DFT results

Task: estimate the ωB97M-V/SMD//B3LYP-D4 result for the second intermediate in the aqueous cleavage of the Ge-Si bond of Ge(OH)2-Si on an edge of a ten-atom cage cut from silicon and capped with H, as on a (100) face, with Si elsewhere (a cluster model of SiGe) by HF (3 further explicit waters, etchant at 1 mol/L, associative path; at this point: with the bond broken and a new group on the center).
Answer: intrinsic atomic orbital charge on the central Ge 1.40 e, intrinsic atomic orbital charge on the leaving Si -0.39 e and Ge-F Wiberg bond order (new bond) 0.60

Q: What does ωB97M-V/SMD//B3LYP-D4 give for the second transition state in the aqueous cleavage of the Ge-Si bond of GeH(SiH3)2-SiH3 (a cluster model of SiGe) by F⁻ with NH4⁺ (3 further explicit waters, etchant at 1 mol/L, its parts already together, direct path with no adduct; at this point: H transfer)?
A: The intrinsic atomic orbital charge on the central Ge is 0.48 e and the intrinsic atomic orbital charge on the leaving Si is -0.08 e.

Q: What does ωB97M-V/SMD//B3LYP-D4 give for the second intermediate in the aqueous oxidation of the Ge-Si bond of Ge(SiH3)(OH)F-SiH3 (a cluster model of SiGe) by H2O2 (3 further explicit waters, etchant at 1 mol/L, multistep oxidation; at this point: with the bond broken and nothing in its place)?
A: The intrinsic atomic orbital charge on the central Ge is 0.49 e and the intrinsic atomic orbital charge on the leaving Si is 1.01 e.

Task: estimate the ωB97M-V/SMD//B3LYP-D4 result for the second transition state in the aqueous cleavage of the Ge-Si bond of Ge(OH)2-Si on an edge of a ten-atom cage cut from silicon and capped with H, as on a (100) face, with Si elsewhere (a cluster model of SiGe) by water (3 further explicit waters, in pure water, direct path with no adduct; at this point: H transfer).
Answer: intrinsic atomic orbital charge on the central Ge 1.35 e and intrinsic atomic orbital charge on the leaving Si -0.28 e

Task: estimate the ωB97M-V/SMD//B3LYP-D4 result for the third transition state in the aqueous cleavage of the Ge-Si bond of GeH3-SiH3 (a cluster model of SiGe) by F⁻ with NH4⁺ (3 further explicit waters, etchant at 1 mol/L, its parts already together, direct path with no adduct; at this point: H transfer).
Answer: intrinsic atomic orbital charge on the central Ge 0.82 e and intrinsic atomic orbital charge on the leaving Si -0.08 e

Q: What does ωB97M-V/SMD//B3LYP-D4 give for the second transition state in the aqueous cleavage of the Ge-Si bond of GeH2-Si on an edge of a ten-atom cage cut from silicon and capped with H, as on a (100) face, with Si elsewhere (a cluster model of SiGe) by water (3 further explicit waters, in pure water, direct path with no adduct; at this point: H transfer)?
A: The intrinsic atomic orbital charge on the central Ge is 0.65 e and the intrinsic atomic orbital charge on the leaving Si is -0.26 e.